First-principles data

tetragonal AuCa2Si3Zn4 (P-4m2), Hf dopant on a Ca site (Hf_Ca), 1 in 8 by HSE → average DOS within approximately ±0.4 eV of the Fermi level 0.212 states/eV per atom
monoclinic Co2Si4Zr3 (C2/m), Hf dopant on a Zr site (Hf_Zr) (13-fold site), 1 in 9 by GGA-PBEsol → substitution energy E_sub 0.12 eV
orthorhombic Co5RuTa2 (Cmmm) by r²SCAN → length of lattice vector a 7.303 Å, cell length b 7.322 Å, lattice parameter c 3.649 Å
YbBr2 (Pbcn), (110) surface, 10.1 Å film by r²SCAN → theoretical smallest valence-to-conduction band gap at the same k-point 1.011 eV
cubic PoSe3 (Im-3m), (001) surface, 14.7 Å film by SCAN+rVV10 → E_vac − E_F 5.19 eV
rhombohedral CGaTi2 (R-3m), (11-20) surface, 7.6 Å film by r²SCAN → specific surface energy 2.55 J m-2
monoclinic Pd3Ti2 (C2/m), Cd dopant on a Ti site (Cd_Ti), 1 in 12 by HSE (remark: doubtful) → average DOS within approximately ±0.4 eV of the Fermi level 0.474 states/eV per atom
monoclinic Pt2Se3Te (P2/m) by MS-PBEl → average DOS within approximately ±0.4 eV of the Fermi level 0.274 states/eV per atom
orthorhombic BaGa2Mg5 (Immm), (010) surface, 12.2 Å film by GGA-PBEsol → E_vac − E_F 3.27 eV
tetragonal AgPd2Sn (P4/mmm), Pt dopant on a Pd site (Pt_Pd) (next to 8 Pd and 4 Sn), 1 in 16 by MACE-MPA-0 (machine-learned potential) → substitution energy E_sub 0.14 eV
tetragonal BCaNRu (P4/nmm), (100) surface, 7.1 Å film by optB86b-vdW → average DOS within approximately ±0.2 eV of the Fermi level 0.641 states/eV per atom
monoclinic Al6AsSb5 (C2) by GGA-PBEsol (remark: without LO-TO splitting) → ω_max(Γ) 343 1/cm
tetragonal AgAuSc (I4mm) by HSE (remark: doubtful: it includes the strain energy of another functional's geometry) → formation energy per atom -0.62 eV per atom
orthorhombic lithium superoxide (Pbca), (001) surface, 11.0 Å film by SCAN → theoretical smallest valence-to-conduction band gap at the same k-point 0.578 eV
orthorhombic Au5Ba2Pt5 (Pmmm) by r2SCAN+SOC → average DOS within approximately ±0.4 eV of the Fermi level 0.455 states/eV per atom
tetragonal Cu3Ni4Ti (I4/mmm), (100) surface, 3.6 Å film by HSE → average DOS within approximately ±0.2 eV of the Fermi level 0.407 states/eV per atom
rhombohedral Ba4BrHN2 (R-3m), neutral vacancy on the Ba sublattice (V_Ba) (3-fold site), 32-atom cell by GW (G₀W₀@r2SCAN) (remark: doubtful) → theoretical widest band gap in the vicinity of the Fermi level 1.097 eV, theoretical ε(lowest unoccupied) − ε(highest occupied) 1.097 eV
rhombohedral Sc2SeTe (R3m) by r²SCAN → length of lattice vector a 3.899 Å, lattice parameter c 20.66 Å
monoclinic In4SSe3 (Pm), atomically thin sheet, 2 layers by GW (G₀W₀@r2SCAN) → theoretical smallest valence-to-conduction band gap at the same k-point 2.456 eV
monoclinic Ba2F6OTi (Cc), Cl dopant on a F site (Cl_F) (site 2 of 6), 1 in 24 by DD-RSH-CAM → theoretical widest band gap in the vicinity of the Fermi level 7.820 eV, theoretical ε(lowest unoccupied) − ε(highest occupied) 7.820 eV
hexagonal Te2Ti6Zn (P-62m), (10-10) surface, 18.3 Å film by r²SCAN → theoretical energy band gap 0.00 eV
Rb2PdAgF6 (I4/mmm), neutral Rb interstitial, 30-atom cell by GGA-PBEsol → average DOS within approximately ±0.4 eV of the Fermi level 0.216 states/eV per atom
monoclinic CaGa4O7 (C2/c), Hg dopant on a Ga site (Hg_Ga) (site 2 of 2), 1 in 8 by r2SCAN+D3(BJ) → total spin moment m_s of the cell 1 Bohr magnetons, maximum site-projected spin moment 0.509 Bohr magnetons
tetragonal La4O2Sn3Sr2 (I4/mmm), (101) surface, 14.5 Å film by GGA-PBEsol → E_vac − E_F 2.57 eV
orthorhombic B2Fe3Ni (Fmm2) by PET-OMat-S (machine-learned potential) → bulk modulus 224 GPa
tetragonal AgAl4Pt3Sr2 (P-4m2), neutral vacancy on the Sr sublattice (V_Sr), 30-atom cell by r²SCAN → average DOS within approximately ±0.4 eV of the Fermi level 0.469 states/eV per atom
trigonal Ba3LaO9Sn2 (P-3m1), Al dopant on a Sn site (Al_Sn), 1 in 4 by MACE-MPA-0 (machine-learned potential) → substitution energy E_sub -1.41 eV
orthorhombic Cu3O5Sr2 (Cmmm), (100) surface, 3.9 Å film by HSE (remark: doubtful: it includes the strain energy of another functional's geometry) → specific surface energy 0.92 J m-2
tetragonal PdTa8 (I4/mmm), (100) surface, 4.8 Å film by GGA-PBEsol → specific surface energy 3.22 J m-2
triclinic Au2F8Sn (P-1) by HISS (remark: doubtful) → orientationally averaged effective hole mass (harmonic average) 4.226 m₀
monoclinic AlIn3Sb4 (Pm), neutral In antisite on the Al site (In_Al), 32-atom cell, from the pure elements by HSE (remark: doubtful: it includes the strain energy of another functional's geometry) → defect formation enthalpy ΔH_f 0.04 eV
monoclinic NaRbS2Zn (C2/c), Ag dopant on a Zn site (Ag_Zn), 1 in 6 by HSE → theoretical widest band gap in the vicinity of the Fermi level 2.124 eV, theoretical ε(lowest unoccupied) − ε(highest occupied) 0.839 eV, total spin moment m_s of the cell 1 Bohr magnetons, maximum site-projected spin moment 0.220 Bohr magnetons